Calculated properties

When monoclinic Se$_4$SiSr$_2$ in No. 11 is calculated with HSE06 under pressure (with r2SCAN's cells and pressures), the volume deformation potential a$_V$ of the smallest direct HSE06 gap is -0.86 eV.
We ran HSE06 under pressure (with r2SCAN+rVV10's cells and pressures) on tetragonal Cs$_2$NbTe$_4$Tl in No. 121 and found that its volume deformation potential a$_V$ of the smallest direct HSE06 gap is 0.15 eV.
We ran HSE06 under pressure (with r2SCAN's cells and pressures) on orthorhombic S$_3$SnSr in No. 62 and found that its volume deformation potential a$_V$ of the smallest direct HSE06 gap is 1.36 eV.
When orthorhombic Ba$_4$FI$_4$N in No. 50 is calculated with HSE06 under pressure (with r2SCAN+rVV10's cells and pressures), the volume deformation potential a$_V$ of the smallest direct HSE06 gap is 3.81 eV.
We ran HSE06 under pressure (with r2SCAN's cells and pressures) on Na2S2O6 in P321 and found that its volume deformation potential a$_V$ of the smallest direct HSE06 gap is -2.91 eV.